Calculated properties

Compound, Symmetry, Method, Remark, net spin moment [μB per atom]
Co7Pt, P-6m2, r²SCAN, -, 1.6
PtAu3H, P3m1, r²SCAN, -, 0.0
Ni4GaGe3, Pmc21, r²SCAN, -, 0.0
Ta4CN, C2/m, r²SCAN, -, 0.0
ThPt15In2Sn2, P4/mmm, r²SCAN, -, 0.0
ScTh2O2S3, I4/mmm, r2SCAN+rVV10, -, 0.0
ordered Cd0.5Zn0.5O, Pna21, r²SCAN, -, 0.0
Se2S, C2, r2SCAN+rVV10, -, 0.0
MoBS3, P-3m1, r2SCAN+rVV10, -, 0.0
Be2SiC2, P63mc, r²SCAN, -, 0.0
RbNaMgSb, P4/nmm, r²SCAN, -, 0.0
La2Al3O6N, P-421m, r²SCAN, -, 0.0
ZnIn4Se5, P-3m1, r²SCAN, -, 0.0
NbNiTe2, Pmna, r2SCAN+rVV10, -, 0.0
Ir3SbTe2, P-3m1, r2SCAN+D4, -, 0.0
Sc4Pt4Sb3Te, P-43m, r²SCAN, -, 0.0
CrPd2, Immm, r²SCAN, -, 0.0
Li4Al2Ti5Nb4O25, P1, r²SCAN, -, 0.0
B2P2H7F3, P1, r2SCAN+rVV10, -, 0.0
Tm6SeO12, R-3, HSE06, 4f moments left out, 0.0
ordered VI2.5Br0.5, Pmmn, r2SCAN+rVV10, the magnetic order is undecided, 0.5
Hf4N, Pm-3m, r²SCAN, -, 0.0
ordered PbHf0.75Ti0.25O3, Pm, r²SCAN, -, 0.0
Sc4TiO8, Cm, r²SCAN, -, 0.0